Crystal  Case  Method  Remark  Log10 of the uptake rate on bare SiGe over that on SiO2 (400 °C)  Log10 of the uptake rate on bare SiGe over that on SiO2 (500 °C)  Log10 of the uptake rate on bare SiGe over that on SiO2 (600 °C)
bare Si0.5Ge0.5(100), with buckled dimers (p(2×2)) versus amorphous SiO2 with 4.1 OH per nm²  initial uptake of PCl3 with no inhibitor, precursor at 10 Pa  transition-state theory on HSE06-D3(BJ)//r²SCAN+rVV10 (no better than guessing on published processes)  r2SCAN+rVV10 missed its lab check on sticking probabilities; first steps on ideal surfaces, not a film's selectivity; one patch of a glass that a learned potential made; the slab has a lower form; this approach missed its lab check on selectivity; uptake on bare SiGe may be too high  11.0  10.0  9.1